SevenNet-l3i5 (machine-learned potential) run on Bi2CoLa4 (P21/m) (remark: doubtful: it relaxed to a cell whose proportions differ from the given one's by over 8%) finished: enthalpy of formation = -0.6 eV atom⁻¹